DFT results

Compound & Symmetry & Case & Functional & Remark & Result \\
\hline
MoAl$_4$ & Cm, No. 8 & Pt-on-Al substitution (Pt$_\text{Al}$) (site 4 of 7), 1 in 24 & vdW-DF2 & doubtful: this method may have relaxed the cell to another structure than the given one & DOS near E$_F$ (about ±0.4 eV) 0.331 states/eV per atom \\
HfNbAu & P4/nmm, No. 129 & Ta-on-Hf substitution (Ta$_\text{Hf}$), 1 in 8 & DFT (PBEsol) & - & DOS near E$_F$ (about ±0.4 eV) 0.763 states/eV per atom \\
EuFe$_2$P$_2$ & I4/mmm, No. 139 & neutral P-site vacancy (V$_\text{P}$), 25-atom cell & r2SCAN meta-GGA & doubtful & DOS near E$_F$ (about ±0.4 eV) 1.175 states/eV per atom; spin polarization P close to the Fermi level 56.23 %; net spin magnetisation per cell 38.35 Bohr magnetons; maximum local spin moment 6.404 Bohr magnetons \\
HfPtSe$_2$Te$_2$ & P$\bar{3}$m1, No. 164 & - & r2SCAN+rVV10+SOC & - & DOS near E$_F$ (about ±0.4 eV) 0.184 states/eV per atom \\
ordered SnS$_{1.25}$Te$_{0.75}$ & P3m1, No. 156 & neutral S self-interstitial (S$_\text{i}$), 36-atom cell & r2SCAN+D3(BJ) & - & DOS near E$_F$ (about ±0.4 eV) 0.213 states/eV per atom \\
Hf$_5$TiCN$_5$ & Pm, No. 6 & neutral N-site vacancy (V$_\text{N}$) (site 3 of 5), 24-atom cell & HSE06 hybrid DFT & - & DOS near E$_F$ (about ±0.4 eV) 0.247 states/eV per atom \\
Pt$_9$Zn$_2$Sn & P4/mmm, No. 123 & Au-on-Pt substitution (Au$_\text{Pt}$) (site 1 of 4), 1 in 18 & HSE06 hybrid DFT & - & DOS near E$_F$ (about ±0.4 eV) 0.493 states/eV per atom \\
Mg$_9$InSn$_2$ & P4/mmm, No. 123 & Zn-on-In substitution (Zn$_\text{In}$), 1 in 4 & DFT-LDA & - & DOS near E$_F$ (about ±0.4 eV) 0.354 states/eV per atom \\